| crystal | symmetry | case | method | remark | result |
|---|---|---|---|---|---|
| wurtzite AlN | P63mc | Tc on Al's site, net spin 2 μB at charge +2 and 1 μB at charge +1 | HSE06 | - | generalized coordinate change ΔQ, charge states +2/+1 1.57 amu^½ Å; maximum ionic displacement between the +2 and +1 charge states 0.13 Å |
| cubic yttrium oxide | Ia-3 | Ni_Y, on the Y site with 6 O neighbours at a mean 2.28 Å, net spin 1 μB at charge -2 and 0 μB at charge -3, in a metastable form at charge -3 | HSE06 | it has rearranged away from the named sites; one charge would lose its carrier to a band | generalized coordinate change ΔQ, charge states -2/-3 5.35 amu^½ Å; maximum ionic displacement between the -2 and -3 charge states 0.61 Å |
| zinc blende cadmium telluride | F-43m | Sb_Cd, net spin 0 μB at charge +1 and 1 μB at charge 0 | r²SCAN | - | generalized coordinate change ΔQ, charge states +1/0 11.52 amu^½ Å; maximum ionic displacement between the +1 and 0 charge states 0.84 Å |
| interstitial H near the interface of amorphous Al2O3 on SnO(001) | - | 5.3 Å into the SnO from interface 2, bonded to 1 O at charge +1, bonded to 2 Sn at charge -1 | HSE06+D3(BJ) | one site in one model; one charge is only metastable; this method missed its lab check; includes rebonding | offset ΔQ of the potential energy minima in the configuration coordinate diagram, +1/-1 12.1 amu^½ Å |
| B3 aluminum arsenide | - | Al_As, net spin 3 μB at charge +1 and 2 μB at charge 0 | r²SCAN | - | generalized coordinate change ΔQ, charge states +1/0 2.63 amu^½ Å; maximum ionic displacement between the +1 and 0 charge states 0.15 Å |
| β-Ga2O3 | C2/m | Sb on Ga's site, on the Ga site with 6 O neighbours at a mean 2.00 Å, net spin 0 μB at charge +2 and 1 μB at charge +1 | DD-r²SCAN | one charge is never the lowest (negative U) | generalized coordinate change ΔQ, charge states +2/+1 2.10 amu^½ Å; maximum ionic displacement between the +2 and +1 charge states 0.20 Å |
| α-alumina | - | Si_Al-H_i, net spin 1 μB at charge +1 and 0 μB at charge 0, in a metastable form at charge +1 | HSE06 | one charge is never the lowest (negative U) | generalized coordinate change ΔQ, charge states +1/0 1.80 amu^½ Å; maximum ionic displacement between the +1 and 0 charge states 0.48 Å |
| diamond cubic silicon | Fd-3m | Ge_Si-Si_i, net spin 1 μB at charge +1 and 0 μB at charge 0, in a metastable form at charge +1 | r²SCAN | it has rearranged away from the named sites; one charge is never the lowest (negative U) | generalized coordinate change ΔQ, charge states +1/0 4.91 amu^½ Å; maximum ionic displacement between the +1 and 0 charge states 0.65 Å |
| zinc blende gallium phosphide | - | Sn_P, net spin 2 μB at charge +1 and 1 μB at charge 0 | r²SCAN | the spin is unsure | generalized coordinate change ΔQ, charge states +1/0 1.59 amu^½ Å; maximum ionic displacement between the +1 and 0 charge states 0.09 Å |
| low quartz (silica) | - | C_O-K_i, net spin 2 μB at charge +1 and 1 μB at charge 0, in a metastable form at charge +1 | HISS | - | generalized coordinate change ΔQ, charge states +1/0 8.43 amu^½ Å; maximum ionic displacement between the +1 and 0 charge states 1.17 Å |
| interstitial H near the a-La2O3/a-SiO2 interface | - | 1.6 Å into the amorphous La2O3 from interface 1, bonded to 1 La + 1 O at charge +1, bonded to 3 La at charge -1 | HSE06 | one site in one model; not converged with the cell's size; its depth differs with its charge; this method missed its lab check; includes rebonding | offset ΔQ of the potential energy minima in the configuration coordinate diagram, +1/-1 18.5 amu^½ Å |
| monoclinic hafnium oxide | P2_1/c | W_Hf-Vac_Hf, net spin 1 μB at charge -1 and 0 μB at charge -2 | HSE06 | one charge is never the lowest (negative U) | generalized coordinate change ΔQ, charge states -1/-2 3.34 amu^½ Å; maximum ionic displacement between the -1 and -2 charge states 0.23 Å |
| 3C-SiC | F-43m | Pt on Si's site, net spin 2 μB at charge 0 and 3 μB at charge -1 | HSE06 | the spin is unsure | generalized coordinate change ΔQ, charge states 0/-1 0.75 amu^½ Å; maximum ionic displacement between the 0 and -1 charge states 0.06 Å |
| rhombohedral lanthanum aluminate | R-3c | vanadium dopant on an aluminum site, net spin 0 μB at charge +2 and 1 μB at charge +1 | HISS | - | generalized coordinate change ΔQ, charge states +2/+1 1.64 amu^½ Å; maximum ionic displacement between the +2 and +1 charge states 0.09 Å |
| interface-adjacent O vacancy for o-HfO2(100) on a-SiO2 | - | 4.6 Å into the amorphous SiO2 from interface 2, at a site bonded to 2 Si | HSE06 | one site in one model; not converged with the cell's size; this method missed its lab check; includes rebonding | offset ΔQ of the potential energy minima in the configuration coordinate diagram, +2/0 17.7 amu^½ Å |
| cubic indium oxide | - | Cd_In, on the In site with 6 O neighbours at a mean 2.19 Å, net spin 1 μB at charge 0 and 0 μB at charge -1 | HSE06 | - | generalized coordinate change ΔQ, charge states 0/-1 1.51 amu^½ Å; maximum ionic displacement between the 0 and -1 charge states 0.10 Å |